DFT results

[GW (G0W0 from LDA)] 2H-PbI2 [P-3m1], -1.5% biaxial strain in the (0001) plane: calculated band gap = 3.1 eV [expt.: unstrained PbI2 (P-3m1): band gap = 2.32 eV (298 K, direct)]